First-principles data

We ran SCAN on RbGeCl3 (P21/m) (remark: doubtful: it includes the strain energy of another functional's geometry) and found that its formation enthalpy is -1.51 eV atom⁻¹.
We ran r²SCAN on the (100) surface plane of HInO2 (Pmn2_1, no. 31) (slab thickness = 10.0 Å) and found that its surface energy per unit area is 1.36 J m-2.
When the (11-20) surface plane of CGa2S (R3m, no. 160) (slab thickness = 5.3 Å) is calculated with HSE06@PBE, the ionization energy is 5.44 eV.
We ran BLYP+D3(BJ) on the (110) surface of zinc-blende CdSe (F-43m) (4.3 Å film) and found that its surface energy per unit area is 0.55 J m-2.
We ran GLLB-SC on N2SiZn (P3m1, no. 156) and found that its harmonic average of the effective mass of holes over crystal directions is 0.730 mₑ.
When the (010) surface plane of orthorhombic InS (Pnnm, no. 58) (slab thickness = 21.4 Å) is calculated with GGA-PBEsol, the average nearest-neighbor distance ⟨dNN⟩ is 2.543 Å, the film thickness (nucleus to nucleus) is 18.63 Å and the shortest interatomic distance is 2.520 Å.
When a substitutional Sb impurity at the Te site in zinc-blende TeZn (1 out of 16) is calculated with PET-OMat-S+D3(BJ) (machine-learned potential), the substitutional energy is 1.29 eV.
We ran PBE+D3(BJ) on Hf2S5Se5Sn3 (P3m1, no. 156) and found that its mass per unit volume is 5.931 g/cm^3, its average nearest-neighbor distance ⟨dNN⟩ is 2.622 Å, its lattice constant a is 3.716 Å, its unit-cell parameter c is 29.70 Å and its average distance d_avg from Hf to the 6 nearest atoms is 2.592 Å.